Simulation summary

r²SCAN run on monoclinic La2Y3Ni2 in C2/m finished: Ni 3d orbital occupancy per atom = 8.8, band center ε_3d − EF of occupied Ni states = -2.06 eV
r2SCAN+rVV10 run on Ba2AgZnN in P21/m finished: Ba 5p orbital occupancy per atom = 6.0, band center ε_5p − EF of occupied Ba states = -13.70 eV, Ag 4d orbital occupancy per atom = 9.9, band center ε_4d − EF of occupied Ag states = -5.03 eV, Zn 3d orbital occupancy per atom = 10, band center ε_3d − EF of occupied Zn states = -7.39 eV
r²SCAN run on RbK2AgF6 in P21/c finished: F 2p orbital occupancy per atom = 5.7, F 2p-band center vs. VBM (occupied states) = -2.15 eV
r2SCAN+U run on Gd3Fe4CmO12 in Pm finished: Gd 5d orbital occupancy per atom = 1.2, Gd 5d-band center vs. VBM (occupied states) = -3.17 eV, Gd 4f orbital occupancy per atom = 7.1, Gd 4f-band center vs. VBM (occupied states) = -2.93 eV, Fe 3d orbital occupancy per atom = 5.7, Fe 3d-band center vs. VBM (occupied states) = -5.58 eV
r2SCAN+rVV10 run on monoclinic RbFeSeS in C2/m finished: Rb 4p orbital occupancy per atom = 6.0, Rb 4p-band center vs. VBM (occupied states) = -10.88 eV, Fe 3d orbital occupancy per atom = 6.3, Fe 3d-band center vs. VBM (occupied states) = -3.65 eV, Se 4p orbital occupancy per atom = 4.8, Se 4p-band center vs. VBM (occupied states) = -2.30 eV
r²SCAN run on tetragonal ordered Hf0.8Ti0.2C in I4/m finished: Hf 5d orbital occupancy per atom = 2.8, Ti 3d orbital occupancy per atom = 2.6, band center ε_3d − EF of occupied Ti states = -2.72 eV, C 2p orbital occupancy per atom = 3.3, band center ε_2p − EF of occupied C states = -2.87 eV
r²SCAN run on tetragonal Ga6AlSn in P4/mmm finished: Ga 4s orbital occupancy per atom = 1.3, band center ε_4s − EF of occupied Ga states = -5.27 eV, Ga 4p orbital occupancy per atom = 1.8, band center ε_4p − EF of occupied Ga states = -4.28 eV, Al 3p orbital occupancy per atom = 1.8, band center ε_3p − EF of occupied Al states = -4.84 eV
r2SCAN+rVV10 run on orthorhombic CsCuSe4 in P212121 finished: Cs 5p orbital occupancy per atom = 6.0, Cs 5p-band center vs. VBM (occupied states) = -8.27 eV, Cu 3d orbital occupancy per atom = 9.7, Cu 3d-band center vs. VBM (occupied states) = -1.77 eV, Se 4p orbital occupancy per atom = 4.4, Se 4p-band center vs. VBM (occupied states) = -3.04 eV
r²SCAN run on orthorhombic Ca4Au3Si in Pmm2 finished: Au 5d orbital occupancy per atom = 9.8, band center ε_5d − EF of occupied Au states = -4.82 eV, Si 3p orbital occupancy per atom = 3.9, band center ε_3p − EF of occupied Si states = -1.85 eV
r²SCAN run on hexagonal TiNbSnC in P63mc finished: Sn 5p orbital occupancy per atom = 2.8, band center ε_5p − EF of occupied Sn states = -3.78 eV, C 2p orbital occupancy per atom = 3.3, band center ε_2p − EF of occupied C states = -4.23 eV
r²SCAN run on monoclinic YAgSe2 in Cm finished: Ag 4d orbital occupancy per atom = 9.9, Ag 4d-band center vs. VBM (occupied states) = -3.86 eV, Y 4d orbital occupancy per atom = 1.8, Se 4p orbital occupancy per atom = 4.8, Se 4p-band center vs. VBM (occupied states) = -3.05 eV
r²SCAN run on orthorhombic ScGaAl6 in Cmmm finished: Al 3p orbital occupancy per atom = 2.1, band center ε_3p − EF of occupied Al states = -4.05 eV
r²SCAN run on tetragonal Sc5CoNi2In2 in P4/mbm finished: In 5s orbital occupancy per atom = 1.2, band center ε_5s − EF of occupied In states = -5.98 eV, In 5p orbital occupancy per atom = 2.6, band center ε_5p − EF of occupied In states = -2.62 eV
r2SCAN+rVV10 run on monoclinic TiTaSe4 in P2/m finished: Ti 3d orbital occupancy per atom = 2.7, band center ε_3d − EF of occupied Ti states = -3.01 eV, Ta 5d orbital occupancy per atom = 3.8, Se 4p orbital occupancy per atom = 4.4, band center ε_4p − EF of occupied Se states = -3.49 eV
r²SCAN run on monoclinic Ti6NbPt5 in P2/m finished: Ti 3d orbital occupancy per atom = 2.8, band center ε_3d − EF of occupied Ti states = -2.19 eV, Nb 4d orbital occupancy per atom = 4.6, band center ε_4d − EF of occupied Nb states = -1.59 eV, Pt 5d orbital occupancy per atom = 8.9, band center ε_5d − EF of occupied Pt states = -4.19 eV
r2SCAN+rVV10 run on pilsenite (Bi4Te3) finished: Bi 6s orbital occupancy per atom = 1.9, band center ε_6s − EF of occupied Bi states = -11.12 eV, Bi 6p orbital occupancy per atom = 2.9, band center ε_6p − EF of occupied Bi states = -3.21 eV, Te 5s orbital occupancy per atom = 1.9, band center ε_5s − EF of occupied Te states = -11.55 eV
r²SCAN run on CeZn11 in I41/amd finished: Ce 5d orbital occupancy per atom = 3.3, band center ε_5d − EF of occupied Ce states = -2.48 eV, Ce 4f orbital occupancy per atom = 1.2, band center ε_4f − EF of occupied Ce states = -0.53 eV, Zn 3d orbital occupancy per atom = 10, band center ε_3d − EF of occupied Zn states = -7.97 eV
r²SCAN run on hexagonal Nd12Re5C15 in P-62m finished: Nd 5d orbital occupancy per atom = 2.0, band center ε_5d − EF of occupied Nd states = -3.00 eV, Re 5d orbital occupancy per atom = 5.6, band center ε_5d − EF of occupied Re states = -3.45 eV, C 2p orbital occupancy per atom = 3.2, band center ε_2p − EF of occupied C states = -3.69 eV
r2SCAN+rVV10 run on triclinic C21H18Si in P-1 finished: Si 3p orbital occupancy per atom = 2.0, Si 3p-band center vs. VBM (occupied states) = -4.08 eV, C 2p orbital occupancy per atom = 3.2, C 2p-band center vs. VBM (occupied states) = -4.21 eV, H 1s orbital occupancy per atom = 0.7, H 1s-band center vs. VBM (occupied states) = -5.17 eV
r2SCAN+U run on Fr2CrCl5·4H2O in C2/c finished: Cl 3p orbital occupancy per atom = 5.7, Cl 3p-band center vs. VBM (occupied states) = -0.89 eV
r2SCAN+rVV10 run on triclinic C8H10Cl3PTi in P-1 finished: Ti 3d orbital occupancy per atom = 2.5, C 2p orbital occupancy per atom = 3.2, P 3p orbital occupancy per atom = 3.0, H 1s orbital occupancy per atom = 0.7, H 1s-band center vs. VBM (occupied states) = -4.74 eV, Cl 3p orbital occupancy per atom = 5.4
r2SCAN+rVV10 run on orthorhombic TiSnS3 in Pnma finished: Ti 3d orbital occupancy per atom = 2.6, Ti 3d-band center vs. VBM (occupied states) = -3.27 eV, Sn 5s orbital occupancy per atom = 1.8, Sn 5s-band center vs. VBM (occupied states) = -5.46 eV, Sn 5p orbital occupancy per atom = 1.7, S 3p orbital occupancy per atom = 4.6
r²SCAN run on hexagonal Ti3FeAl3Ge2 in P-62m finished: Ti 3d orbital occupancy per atom = 3.0, band center ε_3d − EF of occupied Ti states = -2.04 eV, Fe 3d orbital occupancy per atom = 7.1, band center ε_3d − EF of occupied Fe states = -2.10 eV, Al 3p orbital occupancy per atom = 2.3, band center ε_3p − EF of occupied Al states = -4.27 eV
r²SCAN run on monoclinic Na2Lu(CO3)2F in C2/c finished: Lu 5d orbital occupancy per atom = 1.1, Lu 5d-band center vs. VBM (occupied states) = -4.09 eV, Lu 4f orbital occupancy per atom = 14, Lu 4f-band center vs. VBM (occupied states) = -2.11 eV, C 2p orbital occupancy per atom = 1.4, C 2p-band center vs. VBM (occupied states) = -5.92 eV
r2SCAN+U run on monoclinic K2CuPd3F12 in C2/m finished: F 2p orbital occupancy per atom = 5.6, F 2p-band center vs. VBM (occupied states) = -4.23 eV
r2SCAN+rVV10 run on trigonal WMoTeSe2S in P3m1 finished: Te 5p orbital occupancy per atom = 4.1, band center ε_5p − EF of occupied Te states = -3.47 eV, Se 4p orbital occupancy per atom = 4.2, band center ε_4p − EF of occupied Se states = -3.89 eV, S 3p orbital occupancy per atom = 4.3, band center ε_3p − EF of occupied S states = -4.34 eV
r²SCAN run on La4Zn3In5 in Pm finished: In 5s orbital occupancy per atom = 1.2, band center ε_5s − EF of occupied In states = -5.91 eV, In 5p orbital occupancy per atom = 2.4, band center ε_5p − EF of occupied In states = -2.12 eV
r2SCAN+U run on monoclinic Ba6Y2Fe4O15 in P2/c finished: O 2p orbital occupancy per atom = 5.2, O 2p-band center vs. VBM (occupied states) = -1.97 eV
r²SCAN run on tetragonal MgZrWO6 in P42nm finished: Zr 4d orbital occupancy per atom = 1.7, Zr 4d-band center vs. VBM (occupied states) = -3.58 eV, W 5d orbital occupancy per atom = 3.0, W 5d-band center vs. VBM (occupied states) = -4.66 eV, O 2p orbital occupancy per atom = 5.0, O 2p-band center vs. VBM (occupied states) = -2.63 eV
r²SCAN run on trigonal Mn2PtSb6 in P-31m finished: Sb 5p orbital occupancy per atom = 3.4, band center ε_5p − EF of occupied Sb states = -3.08 eV
r²SCAN run on orthorhombic La2WO6 in P212121 finished: La 5d orbital occupancy per atom = 1.1, La 5d-band center vs. VBM (occupied states) = -2.49 eV, La 4f orbital occupancy per atom = 0.2, La 4f-band center vs. VBM (occupied states) = -1.44 eV, W 5d orbital occupancy per atom = 3.0, W 5d-band center vs. VBM (occupied states) = -3.95 eV
r²SCAN run on Na2Gd2Ti3O10 in I4/mmm finished: Gd 5d orbital occupancy per atom = 1.1, Gd 5d-band center vs. VBM (occupied states) = -3.01 eV, Gd 4f orbital occupancy per atom = 7.1, Gd 4f-band center vs. VBM (occupied states) = -3.63 eV, Ti 3d orbital occupancy per atom = 2.0, Ti 3d-band center vs. VBM (occupied states) = -3.38 eV